First-principles data

SnAlGa5 [P4/mmm], lead substituting for tin (PbSn), 1/4 substitution by r²SCAN → lattice constant a 4.059 Å, lattice constant c 8.449 Å, mean distance from the doped site to its 8 nearest neighbours 3.045 Å, change in volume per atom 1.177 %
ZrTa2NbN4 [P4mm] by r²SCAN → lattice constant a 3.110 Å, lattice constant c 9.091 Å